DFT results

With r²SCAN, we obtain for amorphous As$_{2}$Se$_{3}$ with one added Ag atom (charge: +1, configurational average over supercells) (remark: a learned potential made the glass) a Bader charge of Ag (at the transition state of migration) of 0.38 e, a net spin moment (at the transition state of migration) of 0 μB, a distance from Ag to its nearest atom (at the transition state of migration) of 2.54 Å and a strain energy of the glass (at the transition state of migration) of 0.38 eV.